At the rev-vdW-DF2 with HSE06 band edges level, an interstitial Cu atom in GeAsSe (No. 52) (μ<sub>i</sub> = μ<sub>i</sub>(pure element) for every species) (remark: a lower state may be missing; not checked against measurements) shows a formation energy ΔE<sub>f</sub> with the Fermi level at the center of the bandgap of 0.27 eV and an energetically most favorable charge state, Fermi level halfway between VBM and CBM of 1 e.

At the r2SCAN with HSE06 band edges level, a C dopant on a N site in ordered Ga<sub>0.125</sub>Al<sub>0.875</sub>N (No. 8) (ordered alloy, substitution at a 2a site surrounded by 3 aluminum and 1 gallium atoms on average 1.91 Å away, atoms exchanged with the pure elemental phases) (remark: not checked against measurements) shows a formation energy ΔE<sub>f</sub> with the Fermi level at the center of the bandgap of 3.98 eV and an energetically most favorable charge state, Fermi level halfway between VBM and CBM of -1 e.

At the rev-vdW-DF2 with HSE06 band edges level, a F dopant on a P site in ordered InAs<sub>0.25</sub>P<sub>0.75</sub> (No. 215) (ordered structure, atoms exchanged with the bulk elements) (remark: not checked against measurements) shows a formation energy ΔE<sub>f</sub> with the Fermi level at the center of the bandgap of -2.04 eV and an energetically most favorable charge state, Fermi level halfway between VBM and CBM of 0.00 e.

At the rev-vdW-DF2 with HSE06 band edges level, a Zn dopant on a Si site in 4H-silicon carbide (Wyckoff site 2b, CN = 4 (C), d<sub>avg</sub> = 1.89 Å, elemental reservoirs) (remark: not checked against measurements) shows a formation energy ΔE<sub>f</sub> with the Fermi level at the center of the bandgap of 3.79 eV and an energetically most favorable charge state, Fermi level halfway between VBM and CBM of -2 e.

According to HSE, an Y dopant on a Sc site in ordered Sc<sub>0.125</sub>Al<sub>0.875</sub>N (No. 8) (ordered structure, atoms exchanged with the bulk elements) (remark: a hybrid suits this metal reservoir poorly; not checked against measurements) has a formation energy ΔE<sub>f</sub> with the Fermi level at the center of the bandgap of 1.53 eV, an energetically most favorable charge state, Fermi level halfway between VBM and CBM of 0.00 e, a formation energy in the +1 charge state with the Fermi level at the valence band maximum of 1.03 eV and a formation energy in the 0 charge state with the Fermi level at the valence band maximum of 1.53 eV.

At the r2SCAN with HSE06 band edges level, an interstitial Li atom in calcium fluoride (CaF<sub>2</sub>) (No. 225) (μ<sub>i</sub> = μ<sub>i</sub>(pure element) for every species) (remark: a lower state may be missing; not checked against measurements) shows a formation energy ΔE<sub>f</sub> with the Fermi level at the center of the bandgap of -1.31 eV and an energetically most favorable charge state, Fermi level halfway between VBM and CBM of 1 e.

At the rev-vdW-DF2 with HSE06 band edges level, a Hf dopant on a Ta site in LiNbO3-type lithium tantalate (μ<sub>i</sub> = μ<sub>i</sub>(pure element) for every species) (remark: not checked against measurements) shows a formation energy ΔE<sub>f</sub> with the Fermi level at the center of the bandgap of -0.30 eV and an energetically most favorable charge state, Fermi level halfway between VBM and CBM of -1 e.

At the r2SCAN with HSE06 band edges level, an interstitial Fe atom in monoclinic zirconia (No. 14) (under the most favourable growth conditions for the dopant, Δμ_Fe = 0 eV relative to the elemental phase) (remark: a lower state may be missing; not checked against measurements) shows a formation energy ΔE<sub>f</sub> with the Fermi level at the center of the bandgap of 1.45 eV.

At the r2SCAN with HSE06 band edges level, a Sc dopant on a Mg site in periclase (magnesium oxide) (μ<sub>i</sub> = μ<sub>i</sub>(pure element) for every species) (remark: not checked against measurements) shows a formation energy ΔE<sub>f</sub> with the Fermi level at the center of the bandgap of -1.67 eV and an energetically most favorable charge state, Fermi level halfway between VBM and CBM of 1 e.

At the rev-vdW-DF2 with HSE06 band edges level, an interstitial Al atom in ordered Hf<sub>0.5</sub>Zr<sub>0.5</sub>O<sub>2</sub> (No. 2) (ordered structure, atoms exchanged with the bulk elements) (remark: a lower state may be missing; not checked against measurements) shows a formation energy ΔE<sub>f</sub> with the Fermi level at the center of the bandgap of -0.80 eV and an energetically most favorable charge state, Fermi level halfway between VBM and CBM of 3 e.

According to HSE, interstitial Ni in tetragonal BaTiO3 (P4mm) (with the pure elements as reservoirs) (remark: the perfect host is probably unstable at 0 K; a lower state may be missing; a hybrid suits this metal reservoir poorly; not checked against measurements) has a formation energy ΔE<sub>f</sub> with the Fermi level at the center of the bandgap of 0.47 eV, an energetically most favorable charge state, Fermi level halfway between VBM and CBM of 2 e, a formation energy in the +3 charge state with the Fermi level at the valence band maximum of -3.53 eV, a formation energy in the +2 charge state with the Fermi level at the valence band maximum of -2.90 eV and a formation energy in the +1 charge state with the Fermi level at the valence band maximum of -0.17 eV.

According to HSE, a Cl dopant on an O site in C-type dysprosium oxide (μ<sub>i</sub> = μ<sub>i</sub>(pure element) for every species) (remark: a lower state may be missing; the guest's 4f shell is frozen; not checked against measurements) has a formation energy ΔE<sub>f</sub> with the Fermi level at the center of the bandgap of 2.63 eV, an energetically most favorable charge state, Fermi level halfway between VBM and CBM of 1 e, a formation energy in the +1 charge state with the Fermi level at the valence band maximum of -0.11 eV, a formation energy in the 0 charge state with the Fermi level at the valence band maximum of 4.66 eV and a formation energy in the -1 charge state with the Fermi level at the valence band maximum of 10.11 eV.